First-principles data

Q: What does r²SCAN with semicore states give for an O atom (bonded to 2 Ga and 1 Zn at 1.83 to 2.09 Å) in a-InGaZnO4 (low density, 5.24 g/cc) (defect-free, quenched sample 5) (remark: such values missed their lab check; a learned potential made the glass)?
A: The ¹⁷O NMR quadrupolar coupling parameter C_Q is 4.63 MHz.

Q: What does PBE0-D3(BJ)/SMD//B3LYP-D4 with 12 explicit outer waters give for the ligand-exchange equilibrium [Ge(OH)5]⁻ + HF ⇌ [GeF(OH)4]⁻ + H2O in water (remark: not checked against measurements, and ωB97M-V/SMD's mean absolute error on binding constants is 1.8 log units)?
A: The decimal logarithm of the equilibrium constant K at 25 °C is 5.1.

Q: What does HISS give for a Si vacancy near the pseudomorphic Si0.5Ge0.5/Si(001) interface (2.0 Å into the Si from interface 1, at a site bonded to 4 Si) (remark: one site in one model; shallow levels aren't counted; a nearby site is lower; a lower state of another sort isn't counted)?
A: The lowest-energy charge state with the Fermi level at the Si0.5Ge0.5 valence band edge is 0.00 e and the lowest-energy charge state with the Fermi level at the Si0.5Ge0.5 CBM is -2 e.

Q: What does ωB97M-V/SMD//B3LYP-D4 with 12 explicit outer waters plus a DLPNO-CCSD(T) correction found without them give for the deprotonation of [ZnCl2(H2O)2] to [ZnCl2(OH)(H2O)]⁻ and H⁺ in aqueous solution (remark: the same calculation in ωB97M-V/SMD missed its lab check; the method's mean absolute error on like measurements is 1.9 log units)?
A: The pK_a at 25 °C is 9.7.

Task: estimate the HSE06 result for the Si_Hf defect in monoclinic HfO2 (P21/c, No. 14) (charge -1, spin 1/2, about C1 symmetry, nucleus: O with 1 Si at 1.67 Å and 2 Hf at 2.10 to 2.18 Å, 1.67 Å from the atom with the most spin).
Answer: a_iso(¹⁷O) -49.4 MHz, b(¹⁷O) in A∥ = a + 2b -9.12 MHz, CQ(¹⁷O) -2.98 MHz, η_EFG 0.61, N↑ − N↓ in the atom's Voronoi cell 0.054 electrons and site-projected net spin of s character (PAW sphere) 0.006 electrons

Task: estimate the rev-vdW-DF2//r²SCAN+rVV10 result for the etch step (*Ge)(*GeH)(*Si)SiH + HF(g) + H2O(g) → (*Ge)(*GeH)(*Si)SiF + H2(g) + H2O(g) (HF replacing H, with H2O as the proton's relay) on Si0.5Ge0.5(100)-(2×1), with one H on each dimer atom (at a site where one Si atom starts bonded to H at 1.49, Si at 2.36, Ge at 2.40, Ge at 2.45 Å, 1.22 nm² cell) (remark: r2SCAN+rVV10 missed its lab check on barriers; one random arrangement of the alloy).
Answer: activation energy from the adsorbed state 0.93 eV, ETS relative to the separated reactants 0.26 eV, activation energy of the reverse reaction, measured from the adsorbed products 1.60 eV and overall barrier height with desorption, max(Ej − Ei) for state j after state i 0.93 eV

Task: estimate the PBE0-D3(BJ) on r²SCAN+rVV10 geometries result for the reaction Si-O + H2O → Si-OH + H-O of one molecule with one Si-O bond in La2Si2O7 glass (at one 1.6 Å bond picked as typical, with the attacked Si bonded to 4 O, and the leaving O to 1 Si and 2 La at angles of 124° and 134° to the bond) (remark: not checked against measurements; a learned potential made the glass; other bonds change too; the search is unsure in glasses with a metal).
Answer: pre-reactive complex energy relative to the separated reactants (free molecule and empty glass) -0.54 eV

Task: estimate the r²SCAN on HSE06 geometries result for Cu on Ga's site in β-Ga2O3 (C2/m) (charge -1, spin 1/2, on the Ga site with 6 O at a mean 2.00 Å, about C1 symmetry, nucleus: O with 3 Ga at 1.84 to 2.02 Å and 1 Cu at 2.21 Å, 2.21 Å from the atom with the most spin) (remark: in a test radical the isotropic part was over 25% off the all-electron value).
Answer: a_iso(¹⁷O) -11.8 MHz and b(¹⁷O) in A∥ = a + 2b -4.95 MHz

Task: estimate the HSE06 result for the Sb_Al defect in wurtzite AlN.
Answer: shortest Sb–N bond length, q = -2 2.14 Å and magnitude of the Sb displacement from its lattice site for defect charge -2 0.40 Å

Q: What does r2SCAN give for the B_C–H_i center in 4H-SiC (P63mc, No. 186) (in its lowest form at each charge) (remark: the pair may not be bound; not checked against measurements)?
A: The ΔV_rel (q = -2, EF = EV) is 8.4 Å³, the trace of the relaxation volume tensor for q = -2, EF at the CBM is 7.7 Å³, the sensitivity of the defect formation energy to biaxial tensile strain in the (001) plane, charge state -2, electron chemical potential at the VBM is -119 meV/%, the strain sensitivity of the defect formation energy under [100] uniaxial tensile stress, signed minimum over orientations (q = -2, Fermi level at VBM) is -55 meV/% and the max ∂E_form/∂ε for [100] uniaxial stress, tension positive, maximum taken over orientations, charge state q = -2, εF = VBM is -33 meV/%.

Q: What does ωB97X-D3(BJ) give for the first-order saddle point along the gas-phase silylation pathway from SnCl4 + SiH2Cl2 to Sn(SiHCl2)Cl3 + HCl (singlet path)?
A: The H-Cl distance (forming bond) is 1.63 Å and the Mayer bond order between the bond-forming H and Cl atoms is 0.37.

Q: What does CCSD(T)//PBE0-D3(BJ) give for the gas-phase reaction [SbF3]2 → 2 SbF3 (remark: not checked against measurements; the dimer is a loose pair)?
A: The 298 K dissociation enthalpy is 43.3 kJ mol⁻¹.

Q: What does RPBE give for 2-atom Co cluster on the Rh(111) surface (lowest form found, unreacted with the surface) (remark: the same calculation in r2SCAN+rVV10 missed its lab check)?
A: The binding energy per atom relative to isolated adatoms (positive = bound) is 0.17 eV, the ΔE for detaching one adatom to infinite separation on the surface is 0.34 eV, the per-atom energy with the bulk metal as zero is 0.99 eV and the cohesive energy per atom of the adsorbed cluster, including its bonding to the surface, vs. free atoms (positive = bound) is 3.36 eV.

Q: What does PBEsol give for atomic site-swapping disorder in NiSi2 (Fm-3m, No. 225) (long-range order parameter 0.89, where 1 is ordered and 0 random)?
A: The electronic density of states at the Fermi energy, N(EF) is 0.27 states/(eV atom) and the total energy per atom referenced to the perfect lattice is 0.052 eV atom⁻¹.

Q: What does one-shot HSE06 on r²SCAN+rVV10 orbitals and geometries give for a free-standing ZrO2 slab (parent phase: antipolar orthorhombic Pbca, orientation: (011), cation layers: 8) (indexed on a 10.1 × 5.3 × 5.1 Å cell, bare) (remark: not checked against measurements; the k-mesh can miss a band edge)?
A: The average bulk-based EA of the two surfaces is 2.08 eV.

Q: What does harmonic transition-state theory on r²SCAN+rVV10//rev-vdW-DF2 give for the reaction MoO2(acac)2* + O* → MoO2(acac)* + CH3C(O)2CHC(CH3)O* on Mo(110) (acac: acetylacetonate) (remark: the same calculation in rev-vdW-DF2 missed its lab check on barriers; the saddle has no imaginary mode on a rigid slab)?
A: The log10 of the site-normalized forward rate constant in s⁻¹ at unit coverages, 200 °C is -5.8, the log10 of the site-normalized forward rate constant in s⁻¹ at unit coverages, 300 °C is -2.6, the log10 of the site-normalized forward rate constant in s⁻¹ at unit coverages, 400 °C is -0.4 and the log10 of the backward rate constant in site⁻¹ s⁻¹ at 300 °C and unit coverages is -4.2.